Calculated properties

With HSE06 on r2SCAN geometries, we obtain for an In atom (bonded to 5 O; 2.62 Å from the defect) at an O vacancy holding two H (charge +2; as one H on metal and a hydroxyl; the missing O was bonded to 2 In and 2 Zn; nearest metals Zn at 1.9 Å, Zn at 2.0 Å, In at 2.3 Å, In at 2.7 Å and Ga at 3.5 Å) in InGaZnO$_4$ (amorphous, low density, 5.24 g/cm³) (remark: such values missed their lab check, which had only other elements; a learned potential made the glass; the sign means little, as η is near 1) a C_Q(¹¹⁵In) of -414 MHz.